1. β-Si3N4(0001) with 6.0 OH and 6.0 NH per nm², band of the antisymmetric C-H stretch of CH3 bonded to N (the lower in wavenumber of 2 such; 9 modes per cell) at the reacting site after the step O-H* + Hf(NMe2)4 → O-Hf(NMe2)3* + HNMe2, 1.5 nm² cell: rev-vdW-DF2 (remark: such values missed their lab check in r2SCAN+rVV10; the product may have lower forms) harmonic freq. (intensity-weighted avg.) 2927 cm^-1
2. HfO2 [Pca2_1, orthorhombic], H–Ti defect pair (H(i)–Ti(Hf)), charge 0, C1 symmetry, local vibrational mode: the highest of 3, mainly a stretch of O-H: RPBE at r2SCAN's lattice harmonic frequency ω 3533 cm^-1
3. zinc blende AsGa [F-43m, cubic], S–C defect pair (S(As)–C(As)), charge 0, Cs symmetry, local vibrational mode: the 3rd highest of 3, mainly a stretch of Ga-C: RPBE at r2SCAN's lattice harmonic vibrational frequency (64-site supercell, single k-point) 539 cm^-1
4. low-cristobalite SiO2(101) (single-silanol coverage: 4.9 nm⁻²), band of the Si-O stretch of O bonded to Hf and Si (mixed with the symmetric Hf-O stretch of O bonded to Hf and Si; the higher in wavenumber of 2 such; one mode per cell) at the reacting site after the step Hf-O-H* + SiH3(NiPr2) → Hf-O-SiH3* + HNiPr2 (earlier: HfCl4 binds at O-H and loses Cl as HCl, then H2O replaces the grafted group's Cl with OH, releasing HCl (three times)), 1.6 nm² cell: PBEsol (remark: such values missed their lab check in r2SCAN+rVV10; the product may have lower forms) harmonic frequency ω 1049 cm^-1
5. a-InGaZnO4 surface at a coverage of 6.9 OH/nm², band of the rock of CH3 bonded to C (mixed with the twist of CH2 bonded to C and Zn; the lower in wavenumber of 2 such; 2 modes per cell) at the reacting site before the step O-H* + O-ZnEt* → (O)2Zn* + C2H6 (earlier: ZnEt2 binds at O-H and loses Et as C2H6), 1.2 nm² cell: PBEsol (remark: such values missed their lab check in r2SCAN+rVV10; one small patch, and a learned potential made the glass) harmonic freq. (intensity-weighted avg.) 922 cm^-1
6. otherwise H-covered Si(001)-2×1, band of the umbrella of CH3 bonded to Si (one mode per cell) at the reacting site after the step SiH3CH3(g) → SiH3* + CH3* (at the two atoms of one dimer (bare Si and bare Ge)), 2.4 nm² cell: rev-vdW-DF2 (remark: the product may have lower forms) harmonic frequency ω 1223 cm^-1
7. wurtzite GaN [P6_3mc, hexagonal], N–P defect pair (N(i)–P(N)), charge +1, C1 symmetry, local vibrational mode: the 3rd highest of 6 found about its light atoms: PBEsol at r2SCAN's lattice (remark: may lie within the host's longitudinal optical band) harmonic frequency ω 733 cm^-1
8. Ru(0001) with 0.25 ML of O in hcp hollows, (2×2), band of the Hf-Cl stretch of Cl bonded to Hf (one mode per cell) at the reacting site after the step HfCl4 → HfCl3* + Cl*, 1.0 nm² cell: r2SCAN+rVV10 (remark: such values missed their lab check in r2SCAN+rVV10; the product may have lower forms) harmonic frequency ω 363 cm^-1
9. surface-hydroxylated α-Al2O3(0001) with bridge-bonded OH at an areal density of 15.3 nm⁻², band of the Al-O stretch of OH bonded to two Al (mixed with the bend of OH bonded to two Al; 2 modes per cell) at the reacting site after the step Ru(dmbd)(CO)3 → Ru(dmbd)(CO)2* + CO (dmbd = 2,3-dimethylbutadiene), 1.4 nm² cell: r2SCAN+rVV10 (remark: such values missed their lab check in r2SCAN+rVV10; the product may have lower forms; less sure, as it couples to atoms that were held) harmonic freq. (intensity-weighted avg.) 655 cm^-1
10. clean Mo(110), band of the symmetric N-H stretch of NH2 bonded to Mo and N (one mode per cell) at the reacting site after the step N2H4 → NHNH2* + H* (N2H4 dissociates at a bond to H), 1.1 nm² cell: rev-vdW-DF2 (remark: such values missed their lab check in r2SCAN+rVV10; the product may have lower forms) harmonic frequency ω 3231 cm^-1
11. 4H-CSi [P6_3mc, hexagonal], vacancy–C defect pair (V(Si)–C(Si)), 4H polytype, charge -2, Cs symmetry, local vibrational mode: the highest of 4 found about its light atoms, mostly of atoms other than the defect's C, in a phonon gap: RPBE at r2SCAN's lattice (remark: its lab check passed, but had no case like this; the ground state's spin is unsure; further local modes may be missing) harmonic frequency ω 711 cm^-1
12. wurtzite AlN [P63mc], B on Al's site next to Ga on Al's site, charge 0, Cs symmetry, local vibrational mode: the only one, mainly a stretch of N-B, in a phonon gap: RPBE at r2SCAN's lattice (remark: its lab check passed, but had no case like this) harmonic frequency ω 617 cm^-1
13. periclase (MgO), H–Ga defect pair (H(i)–Ga(Mg)), charge -2, C3v symmetry, local vibrational mode: the 2nd highest of 2, 2-fold degenerate: RPBE at r2SCAN's lattice harmonic vibrational frequency (78-site supercell, single k-point) 1633 cm^-1